ordered Bi2S1.5Te1.5 (R3m, no. 160), +2% [1-100] uniaxial strain by PET-MAD-S 1.6+D3(BJ) (machine-learned potential) => elastic strain energy 2.044 meV atom⁻¹, uniaxial stress (tension positive) 1.094 GPa
ordered Sn0.5Ge2Si0.5N4 (Pm, no. 6), -1.6% [100] uniaxial strain by PBEsol => elastic strain energy 1.630 meV atom⁻¹, uniaxial stress (tension positive) -2.453 GPa
ordered Al0.75Ga0.25Sb0.5As0.5 (Cmm2, no. 35), ε_biax = +3.6% in the (001) plane, all other strains zero by PET-OMAD-S (machine-learned potential) => elastic strain energy 24.90 meV atom⁻¹, average of the two in-plane principal stresses (tension taken as positive) 3.970 GPa
MnFeCoNi (Pmm2, no. 25), biaxial ε_∥ = +0.8%, (001) plane by PBEsol (remark: doubtful) => elastic strain energy 2.299 meV atom⁻¹